Task: estimate the r²SCAN with HSE06 band edges result for S on Zn's site in HgZnS2 in P-4m2 (in the growth that favours it most).
Answer: midgap formation energy 1.80 eV

Task: estimate the r²SCAN with HSE06 band edges result for a lithium dopant on a zinc site in kesterite-type CZTSe.
Answer: acceptor ionization energy (1-/0) 0.03 eV and (1-/0) acceptor level below the conduction band 0.75 eV

Q: What does r²SCAN give for HgS₃Zn₂(010) in Fdd2 (HgZnS₂-terminated, with S beneath, from the bulk band edges)?
A: The electron affinity is 4.71 eV.

Task: estimate the r²SCAN result for the (101) surface of Ti3Pt4Bi2Sb2 in I-42m (ending in half a plane of Bi over Pt).
Answer: work function Φ 4.33 eV

Q: What does r²SCAN give for PbPdYb(10-10) in P-62m (terminated by half a layer of PbPdYb, with Pb beneath)?
A: The surface energy γ is 0.96 J/m².

Q: What does r²SCAN give for Au₃Sb₄Y₃(211) in I-43d (Au-terminated, with Sb beneath)?
A: The work function Φ is 4.71 eV.

Task: estimate the r²SCAN result for Al on C's site next to Sn on C's site in C in Fd-3m.
Answer: E(d = 2.52 Å) − E(nearest pair) for q = -1 (lowest found) -2.07 eV, E(d = 2.95 Å) − E(nearest pair) for q = -1 (lowest found) -2.21 eV and E(d = 3.56 Å) − E(nearest pair) for q = -1 (lowest found) -1.76 eV

Task: estimate the r²SCAN result for a sulfur dopant on a nitrogen site next to interstitial fluorine in wurtzite gallium nitride in P6₃mc (remark: F_i can rearrange into a lower defect).
Answer: binding energy of the complex for S_N¹⁺ + Fᵢ¹⁻ -> (S_N-Fᵢ)⁰ (positive if bound) 0.59 eV

Q: What does HSE06 give for In on Y's site in YIn3S6 in P21/m?
A: The (0/2+) transition level above the valence band is 0.80 eV, the (0/2+) transition level below the conduction band is 1.18 eV, the acceptor ionization energy (1-/0) is 1.42 eV, the (1-/0) acceptor level below the conduction band is 0.56 eV, the (2-/1-) double acceptor level above the valence band is 1.60 eV and the (2-/1-) double acceptor level below the conduction band is 0.38 eV.

Task: estimate the r²SCAN result for a randomly mixed alloy of Co₂Mn₀.₇₅V₀.₂₅Al in Fm-3m.
Answer: average first-neighbour Co–Mn interatomic distance 2.47 Å and average first-neighbour Co–V interatomic distance 2.43 Å

Q: What does r²SCAN with HSE06 band edges give for Si on V's site in RbCu2VS4 in Ama2 (in the growth that favours it most) (remark: further charges may be stable)?
A: The midgap formation energy is 0.45 eV.

Task: estimate the r²SCAN result for the (010) surface of AgInTiS3 in Cmcm (ending in Ag over In).
Answer: directionally averaged tensile surface stress -1.0 N/m